{"formula": "A15 Mo3Al", "sg": "Pm-3n", "case": "dilute Si solute", "xc": "r2SCAN meta-GGA", "remark": "it replaces Al; with a chemical potential of -1.03 eV for the replaced atom", "impurity solution energy relative to its pure element [eV]": -1.34}
{"formula": "NbNiP", "sg": "Pnma, #62", "case": "dilute Si dopant", "xc": "r2SCAN meta-GGA", "remark": "it replaces P; with a chemical potential of -1.51 eV for the replaced atom", "impurity solution energy relative to its pure element [eV]": -1.19}
{"formula": "MoCoB", "sg": "Pnma, #62", "case": "dilute Si dopant", "xc": "r2SCAN meta-GGA", "remark": "it replaces B; with a chemical potential of -1.15 eV for the replaced atom", "impurity solution energy relative to its pure element [eV]": -0.59}
{"formula": "CaGa₄", "sg": "C2/m, #12", "case": "dilute Si dopant", "xc": "r2SCAN meta-GGA", "remark": "it replaces Ga; with a chemical potential of -0.17 eV for the replaced atom", "impurity solution energy relative to its pure element [eV]": 0.46}
{"formula": "TiW7", "sg": "P4/mmm", "case": "dilute Si solute", "xc": "r2SCAN meta-GGA", "remark": "it replaces W; with a chemical potential of -0.03 eV for the replaced atom", "impurity solution energy relative to its pure element [eV]": 0.43}
{"formula": "Ni₃Sn₄", "sg": "C2/m, #12", "case": "dilute Hf dopant", "xc": "r2SCAN meta-GGA", "remark": "it replaces Sn; with a chemical potential of 0.0 eV for the replaced atom", "impurity solution energy relative to its pure element [eV]": -0.51}
{"formula": "CuAu-I-type platinum manganese", "case": "dilute Se dopant", "xc": "r2SCAN meta-GGA", "remark": "it replaces Pt; with a chemical potential of -1.32 eV for the replaced atom", "impurity solution energy relative to its pure element [eV]": 1.79}
{"formula": "BaAs₃", "sg": "C2/m, #12", "case": "dilute Al dopant", "xc": "r2SCAN+rVV10", "remark": "it replaces As; with a chemical potential of -0.2 eV for the replaced atom", "impurity solution energy relative to its pure element [eV]": 0.18}
{"formula": "palladium (Pd)", "case": "dilute V dopant", "xc": "r2SCAN meta-GGA", "remark": "it replaces Pd", "impurity solution energy relative to its pure element [eV]": -1.56, "enthalpy of solution at saturation [eV]": 0.03, "ΔV [Å³ per solute atom]": -2.7, "magnetic moment m of the solute [Bohr magnetons]": -1.5}
{"formula": "MoB", "sg": "I41/amd", "case": "dilute Sb solute", "xc": "r2SCAN meta-GGA", "remark": "it replaces Mo; with a chemical potential of -0.75 eV for the replaced atom", "impurity solution energy relative to its pure element [eV]": 5.37}
{"formula": "manganese tetraboride (MnB₄)", "sg": "Pnnm, #58", "case": "dilute Ga dopant", "xc": "r2SCAN meta-GGA", "remark": "it replaces B; with a chemical potential of -0.09 eV for the replaced atom", "impurity solution energy relative to its pure element [eV]": 3.01}
{"formula": "Cr2N", "sg": "P-31m", "case": "dilute O solute on N's site", "xc": "r2SCAN meta-GGA", "remark": "with a chemical potential of -1.72 eV for the replaced atom", "impurity solution energy relative to its pure element [eV]": -2.79}